DFT results

Within r2SCAN+rVV10, Al2Hg3Se6 in R3, #146 is found to have an avg. Bader charge (Hg) of 0.42 e, an avg. Bader charge (Al) of 2.21 e and an avg. Bader charge (Se) of -0.95 e.